Q: What does DFT-r2SCAN give for CaYCuSeS2 (space group Cmcm)?
A: The formation energy is -1.83 eV atom⁻¹.

Task: estimate the DFT-r2SCAN result for VCr3Al (space group Cm).
Answer: formation energy -0.09 eV atom⁻¹